r²SCAN+rVV10 with HSE06 band edges run on SrO(100)/ScN(100) stack finished: valence band offset Ev(film) − Ev(substrate) = -1.68 eV, conduction band offset Ec(film) − Ec(substrate) = 2.17 eV
r²SCAN+rVV10 with HSE06 band edges run on Sr₂PdO₃(001)/Ge(111) stack finished: valence band offset Ev(film) − Ev(substrate) = -1.51 eV, conduction band offset Ec(film) − Ec(substrate) = -0.155 eV
r²SCAN+rVV10 with HSE06 band edges run on KDyS₂(101̄4)/Ge(110) stack (remark: 4f levels left out) finished: valence band offset Ev(film) − Ev(substrate) = -2.16 eV, conduction band offset Ec(film) − Ec(substrate) = 0.332 eV
r²SCAN+rVV10 with HSE06 band edges run on R-3m Bi2Te2S(0001) on P-3m1 CaMg2As2(0001) finished: valence band offset Ev(film) − Ev(substrate) = -0.939 eV, conduction band offset Ec(film) − Ec(substrate) = -2.55 eV
r²SCAN+rVV10 with HSE06 band edges run on K₃OI(100)/monoclinic BiVO₄(010) stack finished: valence band offset Ev(film) − Ev(substrate) = 0.634 eV, conduction band offset Ec(film) − Ec(substrate) = -0.150 eV
r²SCAN+rVV10 with HSE06 band edges run on Cu₂ZnSiS₄(110)/RbTbSe₂(101̄4) stack, fit 2 (remark: 4f levels left out) finished: valence band offset Ev(film) − Ev(substrate) = -0.0259 eV, conduction band offset Ec(film) − Ec(substrate) = 0.136 eV
r²SCAN+rVV10 with HSE06 band edges run on BaGeO₃(001)/AlF₃(0001) stack finished: valence band offset Ev(film) − Ev(substrate) = 4.06 eV, conduction band offset Ec(film) − Ec(substrate) = -1.18 eV
r²SCAN+rVV10 with HSE06 band edges run on P63/mmc CaIn2P2(0001) on F-43m GaP(111)B finished: valence band offset Ev(film) − Ev(substrate) = 0.971 eV, conduction band offset Ec(film) − Ec(substrate) = -0.100 eV
r²SCAN+rVV10 with HSE06 band edges run on Ba₄Sb₂O(001)/RbSmSe₂(0001) stack (remark: 4f levels left out) finished: valence band offset Ev(film) − Ev(substrate) = -0.439 eV, conduction band offset Ec(film) − Ec(substrate) = -1.99 eV
r²SCAN+rVV10 with HSE06 band edges run on Pnma GdGaO3(001) on I4/mcm BaTe2(101) (remark: 4f levels left out) finished: valence band offset Ev(film) − Ev(substrate) = -2.86 eV, conduction band offset Ec(film) − Ec(substrate) = 1.89 eV
r²SCAN+rVV10 with HSE06 band edges run on PbSe(110)/Sr₃P₂O₈(011̄2) stack finished: valence band offset Ev(film) − Ev(substrate) = 3.40 eV, conduction band offset Ec(film) − Ec(substrate) = -3.82 eV
r²SCAN+rVV10 with HSE06 band edges run on InAs(110)/TiPtGe(110) stack, fit 2 finished: valence band offset Ev(film) − Ev(substrate) = -0.275 eV, conduction band offset Ec(film) − Ec(substrate) = -1.49 eV
r²SCAN+rVV10 with HSE06 band edges run on MgO(100)/Sb₂Te₃(0001) stack finished: valence band offset Ev(film) − Ev(substrate) = -1.64 eV, conduction band offset Ec(film) − Ec(substrate) = 4.84 eV
r²SCAN+rVV10 with HSE06 band edges run on MgO(100)/AgCoO₂(101̄0) stack finished: valence band offset Ev(film) − Ev(substrate) = -0.680 eV, conduction band offset Ec(film) − Ec(substrate) = 3.22 eV
r²SCAN+rVV10 with HSE06 band edges run on InP(110)/Ge(100) stack, fit 2 finished: valence band offset Ev(film) − Ev(substrate) = -0.904 eV, conduction band offset Ec(film) − Ec(substrate) = -0.193 eV [measured: the interface of Ge with InP: valence band offset 0.64 eV (Ge's edge is the higher, (110) face, amorphous Ge on InP(110), photoemission), conduction band offset 0.04 eV (in size, (110) face, amorphous Ge overlayer, photoemission)]
r²SCAN+rVV10 with HSE06 band edges run on Fd-3m Si(100) on I4/mmm Ba2ZnN2(001) finished: valence band offset Ev(film) − Ev(substrate) = -0.0220 eV, conduction band offset Ec(film) − Ec(substrate) = -0.0900 eV
r²SCAN+rVV10 with HSE06 band edges run on RbHoO₂(0001)/t-ZrO₂(001) stack (remark: 4f levels left out) finished: valence band offset Ev(film) − Ev(substrate) = 4.55 eV, conduction band offset Ec(film) − Ec(substrate) = 3.92 eV
r²SCAN+rVV10 with HSE06 band edges run on Fm-3m AgBr(110) on C2/m Ga2O3(100) finished: valence band offset Ev(film) − Ev(substrate) = 2.36 eV, conduction band offset Ec(film) − Ec(substrate) = 0.139 eV
r²SCAN+rVV10 with HSE06 band edges run on SiC(110) [F4̄3m]/ScNiSb(110) stack finished: valence band offset Ev(film) − Ev(substrate) = -1.43 eV, conduction band offset Ec(film) − Ec(substrate) = 0.436 eV
r²SCAN+rVV10 with HSE06 band edges run on cubic C(110)/Ag₂SeO₄(011) stack finished: valence band offset Ev(film) − Ev(substrate) = 0.345 eV, conduction band offset Ec(film) − Ec(substrate) = 3.62 eV
r²SCAN+rVV10 with HSE06 band edges run on PdF₄(010)/InNbO₄(010) stack finished: valence band offset Ev(film) − Ev(substrate) = -1.14 eV, conduction band offset Ec(film) − Ec(substrate) = -3.05 eV
r²SCAN+rVV10 with HSE06 band edges run on AlP(110)/AlInP₂(112) [zincblende (110)] stack finished: valence band offset Ev(film) − Ev(substrate) = -0.541 eV, conduction band offset Ec(film) − Ec(substrate) = -0.463 eV
r²SCAN+rVV10 with HSE06 band edges run on MgWO₄(010)/SnO₂(100) stack finished: valence band offset Ev(film) − Ev(substrate) = 0.434 eV, conduction band offset Ec(film) − Ec(substrate) = 2.39 eV
r²SCAN+rVV10 with HSE06 band edges run on HgCdTe₂(001) [zincblende (100)]/InGaSb₂(100) [zincblende (110)] stack finished: valence band offset Ev(film) − Ev(substrate) = -0.604 eV, conduction band offset Ec(film) − Ec(substrate) = -0.284 eV